Computed values

r²SCAN run on Ti5Rh2In4 (Pbam) finished: mean imaginary part of the interband dielectric function from 800 to 2500 nm = 44